{"compound": "aluminum monosulfide", "space_group": "R3m", "system": "carriers: electrons, per-atom: 0.05", "method": "DFT (r2SCAN)", "r2SCAN-calculated critical temperature for superconductivity at an electron doping level of 0.05 per atom [K]": 8.7, "anisotropic T_c at a doping of 0.05 electrons per atom (r2SCAN) [K]": 9.8, "r2SCAN electron-phonon coupling constant λ at a doping of 0.05 electrons per atom": 0.74, "logarithmic moment ω_log of the r2SCAN Eliashberg spectral function at a doping level of 0.05 e⁻/atom [meV]": 20.6}
{"compound": "Bi2TeS2", "space_group": "R3m", "system": "carriers: electrons, per-atom: 0.05", "method": "DFT (r2SCAN)", "r2SCAN-calculated critical temperature for superconductivity at an electron doping level of 0.05 per atom [K]": 1.2, "anisotropic T_c at a doping of 0.05 electrons per atom (r2SCAN) [K]": 1.4, "r2SCAN electron-phonon coupling constant λ at a doping of 0.05 electrons per atom": 0.57, "logarithmic moment ω_log of the r2SCAN Eliashberg spectral function at a doping level of 0.05 e⁻/atom [meV]": 6.9}
{"compound": "gallium oxychloride", "space_group": "Pca21", "system": "carriers: electrons, per-atom: 0.05", "method": "DFT (r2SCAN)", "r2SCAN-calculated critical temperature for superconductivity at an electron doping level of 0.05 per atom [K]": 0.0, "anisotropic T_c at a doping of 0.05 electrons per atom (r2SCAN) [K]": 0.0, "r2SCAN electron-phonon coupling constant λ at a doping of 0.05 electrons per atom": 0.28, "logarithmic moment ω_log of the r2SCAN Eliashberg spectral function at a doping level of 0.05 e⁻/atom [meV]": 20.7}
{"compound": "InGeSe", "space_group": "R-3m", "system": "carriers: electrons, per-atom: 0.05", "method": "DFT (r2SCAN)", "r2SCAN-calculated critical temperature for superconductivity at an electron doping level of 0.05 per atom [K]": 3.4, "anisotropic T_c at a doping of 0.05 electrons per atom (r2SCAN) [K]": 3.4, "r2SCAN electron-phonon coupling constant λ at a doping of 0.05 electrons per atom": 0.79, "logarithmic moment ω_log of the r2SCAN Eliashberg spectral function at a doping level of 0.05 e⁻/atom [meV]": 6.9}
{"compound": "strontium hafnate", "space_group": "Pnma", "system": "carriers: electrons, per-atom: 0.05", "method": "DFT (r2SCAN)", "r2SCAN-calculated critical temperature for superconductivity at an electron doping level of 0.05 per atom [K]": 0.3, "anisotropic T_c at a doping of 0.05 electrons per atom (r2SCAN) [K]": 0.4, "r2SCAN electron-phonon coupling constant λ at a doping of 0.05 electrons per atom": 0.35, "logarithmic moment ω_log of the r2SCAN Eliashberg spectral function at a doping level of 0.05 e⁻/atom [meV]": 20.1}
{"compound": "Bi2Dy2Pr2O8BrCl", "space_group": "P4mm", "system": "carriers: electrons, per-atom: 0.05", "method": "DFT (r2SCAN)", "r2SCAN-calculated critical temperature for superconductivity at an electron doping level of 0.05 per atom [K]": 2.5, "anisotropic T_c at a doping of 0.05 electrons per atom (r2SCAN) [K]": 7.2, "r2SCAN electron-phonon coupling constant λ at a doping of 0.05 electrons per atom": 0.55, "logarithmic moment ω_log of the r2SCAN Eliashberg spectral function at a doping level of 0.05 e⁻/atom [meV]": 16.1}
{"compound": "Ga2Sb2Te5", "space_group": "P-3m1", "system": "carriers: electrons, per-atom: 0.05", "method": "DFT (r2SCAN)", "r2SCAN-calculated critical temperature for superconductivity at an electron doping level of 0.05 per atom [K]": 11.8, "anisotropic T_c at a doping of 0.05 electrons per atom (r2SCAN) [K]": 12.8, "r2SCAN electron-phonon coupling constant λ at a doping of 0.05 electrons per atom": 1.68, "logarithmic moment ω_log of the r2SCAN Eliashberg spectral function at a doping level of 0.05 e⁻/atom [meV]": 6.8}
{"compound": "SnGaS3", "space_group": "P-3m1", "system": "carriers: electrons, per-atom: 0.05", "method": "DFT (r2SCAN)", "r2SCAN-calculated critical temperature for superconductivity at an electron doping level of 0.05 per atom [K]": 3.4, "anisotropic T_c at a doping of 0.05 electrons per atom (r2SCAN) [K]": 3.4, "r2SCAN electron-phonon coupling constant λ at a doping of 0.05 electrons per atom": 0.54, "logarithmic moment ω_log of the r2SCAN Eliashberg spectral function at a doping level of 0.05 e⁻/atom [meV]": 20.5}
{"compound": "OsGaAl2", "space_group": "P42/mnm", "system": "carriers: electrons, per-atom: 0.05", "method": "DFT (r2SCAN)", "r2SCAN-calculated critical temperature for superconductivity at an electron doping level of 0.05 per atom [K]": 14.4, "anisotropic T_c at a doping of 0.05 electrons per atom (r2SCAN) [K]": 14.8, "r2SCAN electron-phonon coupling constant λ at a doping of 0.05 electrons per atom": 1.19, "logarithmic moment ω_log of the r2SCAN Eliashberg spectral function at a doping level of 0.05 e⁻/atom [meV]": 13.5}
{"compound": "2H-MoSe2", "space_group": "P63/mmc", "system": "carriers: electrons, per-atom: 0.05", "method": "DFT (r2SCAN)", "r2SCAN-calculated critical temperature for superconductivity at an electron doping level of 0.05 per atom [K]": 8.0, "anisotropic T_c at a doping of 0.05 electrons per atom (r2SCAN) [K]": 8.1, "r2SCAN electron-phonon coupling constant λ at a doping of 0.05 electrons per atom": 0.83, "logarithmic moment ω_log of the r2SCAN Eliashberg spectral function at a doping level of 0.05 e⁻/atom [meV]": 14.1}